{"formula": "a free-standing (001) film of 6 cation layers cut from α-PbO2-type (Pbcn) TiO2", "case": "indexed on a 4.5 × 5.5 × 4.9 Å cell, bare", "xc": "r2SCAN+rVV10", "remark": "not checked against measurements", "surface stress σs parallel to the 4.54 Å side of the cell (+ tensile, − compressive) [N/m]": 0.43, "surface stress in the in-plane direction orthogonal to the 4.54 Å edge of the surface cell (positive values tensile) [N/m]": 0.50, "surface shear stress magnitude along the 4.54 Å cell vector [N/m]": 0.00}